DFT results

## tetragonal Sr$_{2}$Nb$_{5}$O$_{9}$ (P4/mmm)
r2SCAN+rVV10 results
density: 6.32 g/cc
energy above the convex hull of competing phases: 13 meV/atom
cohesive energy per atom: 6.81 eV/atom
N(E$_{F}$): 0.14 per eV per atom

## tetragonal dicalcium manganate (I4/mmm)
DFT-r2SCAN results
formation energy: -2.80 eV/atom

## InAg2Pr(100) surface (Fm-3m)
DFT-r2SCAN results
specific surface energy: 1.12 J/m^2

## monoclinic AgTeO$_{3}$ (P2$_{1}$/m)
r2SCANh results
remark: without LO-TO splitting
top zone-centre optical mode: 794 cm⁻¹

## tetragonal Nd$_{2}$Mn$_{3}$CuGe$_{4}$ (P-4m2)
DFT-r2SCAN results
remark: 4f moments left out
maximum magnetic moment on an individual atom: 3.68 μ_B
J$_{s}$: 0.00 T
magnitude of the spin polarization at the Fermi level: 0.00 %
E(lowest non-FM order) − E(FM): -16 meV per magnetic atom

## Ag4TeSe5 (Pm), (101) surface
r2SCAN+rVV10 results
remark: perhaps lowered by a distortion
specific surface energy: 0.46 J/m^2

## Ruddlesden-Popper barium orthostannate
the Bethe-Salpeter equation for an X-ray absorption spectrum (on r2SCAN's bands) results
remark: at one of O's 2 sites
BSE-calculated cross-section σ at the first peak of the oxygen K-edge NEXAFS spectrum: 1.63 Mb

## SrO2 (I4/mmm)
PBEsol, on the structure from r2SCANh results
ε$_{∞}$ (PBEsol): 3.35

## tetragonal HgSnAs$_{2}$ (I-42d)
r2SCAN+rVV10 results
calculated energy band gap: 0.00 eV

## tetragonal ordered Mg$_{0.2}$Zn$_{0.8}$Se (I-4), temperature: 600, bands: hse06, carriers: electrons, doping: 19
r2SCAN's bands fitted to HSE06's (with spin-orbit coupling) results
HSE06 band gap of the underlying bands, including spin–orbit coupling: 2.44 eV

## monoclinic SrFeTeO$_{6}$ (C2), start: r²SCAN
spin-polarised G0W0 from r2SCAN (with PBEsol+U's spin-orbit coupling added) results
fundamental gap from one-shot GW on top of r2SCAN with SOC included: 2.19 eV
conduction band edge spin splitting (r2SCAN+G0W0 with SOC): 0.00 eV
onset of unoccupied d states measured from the conduction band bottom (G0W0+SOC, r2SCAN starting point): 0.00 eV

## Cu11O2(AsO4)6 (P-1), gap: HSE06, wavelength: 248, period: 100, width: 30, height: 150
r2SCAN+U with the gap of HSE06, with independent particles results
Re(ñ) of the film at 248 nm: 2.09
thin-film extinction coefficient (k) at λ = 248 nm: 0.52

## orthorhombic rhodium tribromide (Pnma), (011) slab
r2SCAN+U+rVV10 results
ionization potential (IP): 6.29 eV

## orthorhombic ZrTaSi (Pnma)
DFT-r2SCAN results
formation energy: -0.78 eV/atom

## tetragonal Li$_{4}$RhH$_{4}$ (I4/m)
DFT-r2SCAN results
r2SCAN electron-phonon resistivity at 300 K in the lowest-resistivity direction, including any SOC correction: 9.82 uOhm cm

## cubic Tm$_{3}$Au$_{3}$Sb$_{4}$ (I-43d), temperature: 300
Boltzmann equation in PET-OMat, on a structure that the potential relaxed and DFT didn't results
isotropic average of the lattice thermal conductivity κ$_{l}$ at 300 K from MLP-based BTE calculations: 0.94 W m-1 K-1
BTE-calculated κ$_{latt}$ in the direction of easiest heat flow at 300 K (ML interatomic potential): 0.94 W m-1 K-1
lowest directional lattice thermal conductivity at 300 K from the Boltzmann transport equation with a machine-learning interatomic potential: 0.94 W m-1 K-1
max-to-min anisotropy ratio of the phonon thermal conductivity at 300 K from BTE calculations with a machine-learned force field: 1.00
orientation-averaged phonon thermal conductivity at 300 K excluding phonon-isotope scattering (BTE with MLIP force constants): 0.94 W m-1 K-1
average phonon broadening relative to mode frequency at 300 K from the BTE with a machine-learning force field: 2.15 %

## monoclinic cobalt(II) thiocyanate (C2/m)
DFT-r2SCAN results
formation energy: 0.14 eV/atom
experiment: formation enthalpy 24.2 kcal/mol (298 K, thiocyanate)

## trigonal BaPbTeO$_{6}$ (P312), (2-1-12) slab
DFT-r2SCAN results
specific surface energy: 0.80 J/m^2

## TiGaAl2 (P4/mmm), spin-orbit: if heavy
DFT-r2SCAN results
Allen-Dynes logarithmic average frequency ω$_{ln}$ (r2SCAN, any SOC correction included): 24.4 meV
clean-limit λ$_{L}$ (r2SCAN, SOC-corrected where applicable): 39 nm
intrinsic coherence length ξ$_{0}$ (r²SCAN, SOC-corrected where applicable): 1021 nm
superconducting gap variation across the Fermi surface (r2SCAN, SOC-corrected where applicable): 95 %
λ$_{ep}$⟨(ħω)²⟩: 316 meV²

## orthorhombic NaV$_{3}$O$_{7}$ (Pmn2$_{1}$)
r2SCAN+U results
maximum magnetic moment on an individual atom: 0.67 μ_B
J$_{s}$: 0.00 T
E(lowest non-FM order) − E(FM): -4 meV per magnetic atom

## LiIn3Sb2Te2 (P-4m2)
r2SCAN+rVV10 results
density: 5.25 g/cc
energy above the convex hull of competing phases: 6 meV/atom
cohesive energy per atom: 2.99 eV/atom

## kotulskite (PdTe) (P63/mmc), wavelength: 633, thickness: 10
DFT-PBEsol results
minimum plasma energy over polarizations: 5.40 eV
ratio of the two largest principal plasma energies (smaller/larger): 0.78
R(633 nm): 74 %
Q$_{LSP}$ (−ε′/ε″) at 633 nm: 1.04
lightness L*: 90
redness (a*): -7

## β-gallium(III) oxide
DFT-r2SCAN results
phonon thermal conductivity κ$_{ph}$ in the direction where it is highest, from the Boltzmann equation with r2SCAN at 300 K: 22.24 W m-1 K-1

## YNi2B2C (I4/mmm)
DFT-r2SCAN results
bulk modulus K: 194 GPa
experiment: bulk modulus 200 GPa (298 K, compression under pressure)